Calculated properties

SnGe₅S₃Te₃ (P1), I substitutional on Te (site 3 of 3), 1 in every 12 substituted; DFT (PBEsol); lattice constant a 4.028 Å; lattice constant b 6.769 Å; lattice constant c 11.18 Å; mean distance from the doped site to its 6 nearest neighbours 3.068 Å; change in volume per atom -0.393 %
Pt₂SSe₂Te (Pm), P substitutional on Te (site 2 of 2), 1 in every 4 substituted; r²SCAN+D3(BJ); lattice constant a 5.066 Å; lattice constant b 3.748 Å; lattice constant c 12.98 Å; mean distance from the doped site to its 3 nearest neighbours 2.393 Å; change in volume per atom -3.653 %
Fe₅Co₃B₈ (Pmm2), Mn substitutional on Fe (site 2 of 5), 20% Mn doping; DFT (PBEsol); lattice constant a 2.836 Å; lattice constant b 2.981 Å; lattice constant c 14.58 Å; mean distance from the doped site to its 7 nearest neighbours 2.142 Å; change in volume per atom 0.622 %
Co₃GaAl₂ (P4/mmm), Cu substitutional on Ga, 1 in every 4 substituted; DFT (r2SCAN); lattice constant a 2.826 Å; lattice constant c 8.468 Å; mean distance from the doped site to its 8 nearest neighbours 2.461 Å; change in volume per atom -0.584 %
Sc₄InN₃ (P6₃/mmc), vanadium substitutional on Sc (3-fold site), 1 in every 24 substituted; DFT (r2SCAN); lattice constant a 3.214 Å; lattice constant c 25.03 Å; mean distance from the doped site to its 3 nearest neighbours 2.041 Å; change in volume per atom -1.299 %
chalcopyrite CdSiAs2 (I-42d); DFT (r2SCAN); lattice constant a 5.918 Å; lattice constant c 10.94 Å [measured: a = 5.884, c = 10.882 Å (chalcopyrite, 298 K)]
4H-SiC (P6₃mc); DFT (r2SCAN); lattice constant a 3.077 Å; lattice constant c 10.07 Å; density 3.225 g/cm³; mean distance to the nearest neighbour 1.884 Å; shortest distance between two atoms other than H 1.883 Å [measured: a = 3.08 Å (4H, may contain about 1 at% Al, X-ray diffraction), density 3.22 g/cm³ (4H, 298 K, from lattice parameters)]
Zr₆RhBi₂ (P6̄2m), Ag substitutional on Bi, 1 in every 6 substituted; DFT (r2SCAN); lattice constant a 8.014 Å; lattice constant c 3.619 Å; mean distance from the doped site to its 9 nearest neighbours 3.034 Å; change in volume per atom -0.894 %